DFT-r2SCAN run on P on W's site in amorphous W50Si20N30, mean over sites (remark: not checked against measurements; a learned potential made the glass; some hops don't start from their lowest state; sites were chosen for an easy hop of the host's atom) finished: barrier to hop into a neighbouring W vacancy = 0.77 eV